Ba4SSi2Te7 [No. 6] was studied in PBEsol, where its excess enthalpy over a mechanical mixture of Ama2 Ba2SiS4 and Ama2 Ba2SiTe4 equals -18.13 meV/atom.